Calculated properties

Ag at the (11-21)[1-100] symmetric tilt grain boundary in hcp Ru, substituting for Ru, 4.77 solute atoms per nm² by r²SCAN + Landauer transport (remark: this method missed its lab check on pure metals' clean boundaries; may not be converged) → solute contribution to the specific grain boundary resistance 0.307 fΩ m², area-normalized resistance 0.703 fΩ m², mean electron reflection probability 52.5 %, specific Landauer conductance (per unit area) 0.7469 ×10¹⁵ S/m²
Zn solute at the Σ = 27 (115)[1-10] symmetrical tilt boundary in face-centred cubic Cu, occupying Cu lattice sites, 3.01 solutes per nm² by r²SCAN + Landauer transport (remark: this method missed its lab check on pure metals' clean boundaries; may depend on the cell's size; may not be converged; the boundary changed form in its last relaxation) → solute contribution to the specific grain boundary resistance 0.015 fΩ m², area-normalized resistance 0.137 fΩ m², mean electron reflection probability 13.4 %, specific Landauer conductance (per unit area) 0.9784 ×10¹⁵ S/m²
Al solute at the Σ5 (310)[001] STGB in bcc W, occupying W lattice sites, 6.3 solutes per nm² by PBEsol + Landauer transport (remark: the same calculation in r2SCAN missed its lab check on pure metals' clean boundaries; the solute changed the boundary's structure; may not be converged) → solute contribution to the specific grain boundary resistance 1.14 fΩ m², area-normalized resistance 2.17 fΩ m², mean electron reflection probability 67.3 %, specific Landauer conductance (per unit area) 0.3103 ×10¹⁵ S/m²
Ru in fcc Ir (at the Σ3 (111)[1-10] coherent twin STGB), occupying Ir lattice sites, 1.3 solutes per nm² by PBEsol + Landauer transport (remark: the same calculation in r2SCAN missed its lab check on pure metals' clean boundaries; the solute hardly binds there; the solute's site lies off the boundary plane; may not be converged) → solute contribution to the specific grain boundary resistance 0.0035 fΩ m², area-normalized resistance 0.100 fΩ m², mean electron reflection probability 16.1 %, specific Landauer conductance (per unit area) 1.607 ×10¹⁵ S/m²